Simulation summary

PbGe (lead germanide) (F-43m) / r2SCAN / mass density 7.283 g cm⁻³ / avg. NN distance r_NN 2.747 Å / unit-cell edge length a 6.343 Å / mean bond length between the Pb site and its 4 nearest neighbours 2.747 Å
Cr2HfZrN4 (Cmmm) / SCAN / magnetic moment 0.73 μB per atom
KScZr2O6 (potassium scandium zirconium oxide) (Amm2) / HSE03 / theoretical E_g^dir 5.230 eV
MnFe3B4 (Pm), +1% biaxial strain in the (001) plane / PBEsol / longest Fe–neighbour distance in the first coordination sphere 2.185 Å / strain perpendicular to the (001) plane -1.120 %
ordered Ba0.5Sr0.5ZrO3 (P4/mmm), (001)-plane biaxial strain: -0.75% / PET-MAD-S 1.6 (machine-learned potential) / volume per atom 14.4 A^3/atom
HgCuAs (mercury copper arsenide) (P4/nmm), 6 GPa / r2SCAN / DOS within ~0.2 eV of E_F 0.303 states/eV per atom
BiSbNb2Cl16 (C2), +3% strain applied along the [010] axis / PBE+D3(BJ) / energy relative to the unstrained structure 0.601 meV per atom / σ (uniaxial, tension positive) 0.284 GPa
Au3Cu5Sn8 intermetallic (Pm), uniaxial [001] strain of +3%, laterally clamped / PET-OMat-S (machine-learned potential) / energy relative to the unstrained structure 6.536 meV per atom / σ (uniaxial, tension positive) 3.153 GPa